First-principles data

* Rh6ZnGaSn4 (P6/mmm, #191): DFT-PBEsol bulk modulus K 150 GPa
* Hf3TaCN3 (Pmm2, #25): DFT-PBEsol bulk modulus K 290 GPa
* AlLaSn (P63/mmc): DFT-PBEsol bulk modulus K 66 GPa
* AlInGaBSbAs3 (Pm): PET-MAD-S 1.6 (machine-learned potential) bulk modulus K 68 GPa
* CaMoAsO6 (P312, #149): PET-OMat-S (machine-learned potential) bulk modulus K 103 GPa
* ordered Ta0.25Nb1.75Mo (I4/mmm, #139): SevenNet-l3i5 (machine-learned potential) bulk modulus K 198 GPa
* Pb3SnTe4 (C2/m, #12): GAM bulk modulus K 30 GPa
* LaLuP2 (P4/mmm): DFT-PBEsol bulk modulus K 83 GPa